{"formula": "Zr2Ti4NbN7", "sg": "R-3m, no. 166", "case": "O_N defect (site 2 of 4), O doping level: 4.76%", "xc": "HISS", "mean density of states in a window of roughly ±0.4 eV centred on E_F [states/eV per atom]": 0.265}
{"formula": "Ni2Al9", "sg": "P21/c, no. 14", "xc": "HSE06", "mean density of states in a window of roughly ±0.4 eV centred on E_F [states/eV per atom]": 0.279}
{"formula": "NbW3Mo2", "sg": "Imma", "xc": "MS0", "mean density of states in a window of roughly ±0.4 eV centred on E_F [states/eV per atom]": 0.450}
{"formula": "Sc3IrO", "sg": "Cmcm", "xc": "SOGGA", "mean density of states in a window of roughly ±0.4 eV centred on E_F [states/eV per atom]": 0.762}